DFT results

At the mBEEF level, S2SeTaTe5Ti3 (Pm) shows a calculated electronic band gap of 0.0 eV.
According to r2SCAN meta-GGA, Pd6TaTe (P4/mmm) has a cell length a of 3.969 Å and a length of lattice vector c of 8.204 Å.
At the HSE06 hybrid DFT level, AlMg6Zn (C2/m) shows a density of states within about 0.4 eV of the Fermi energy of 0.313 states/eV per atom.
At the DFT (PBEsol) level, a titanium-for-silver substitution in AgAlS2 (P3m1) (substitution level 1/9) shows an energy of substitution of 0.3 eV.
According to r2SCAN meta-GGA, Ir substituting for Pd in ErPdSb (F-43m) (1 in 8) (remark: doubtful) has a density of states within about 0.4 eV of the Fermi energy of 1.295 states/eV per atom.
According to SG4, CaPb4SeTe4 (I4/m) (remark: doubtful: it includes the strain energy of another functional's geometry) has an E_mix (ref. CaPb4Te5 and CaPb4Se5, both I4/m) of 8.904 meV atom⁻¹.
According to HSE06 hybrid DFT, a neutral Sb vacancy (site 2 of 3) in Y2ZnSb4 (P-4m2) (28-atom cell) has a density of states within about 0.4 eV of the Fermi energy of 0.281 states/eV per atom.
According to HSE06 hybrid DFT, a germanium-for-oxygen substitution (next to 1 Zr) in Ruddlesden-Popper Ba2O4Zr (substitution level 1/20) (remark: doubtful: it includes the strain energy of another functional's geometry) has an energy of substitution of 8.3 eV.